Computed values

InGaZnO$_4$ in the amorphous phase, Zn atom (bonded to 3 O; to 4 O without the defect; 2.11 Å from the defect) at an O vacancy (charge 0; the missing O was bonded to 2 Ga and 1 Zn; nearest metals Ga at 1.1 Å, Zn at 2.1 Å, Ga at 2.8 Å, Ga at 3.0 Å and Ga at 3.2 Å)
functional: r²SCAN
remark: such values missed their lab check; a learned potential made the glass
⁶⁷Zn NMR quadrupolar coupling parameter C_Q: 54.5 MHz
asymmetry parameter of the nuclear quadrupole interaction: 0.39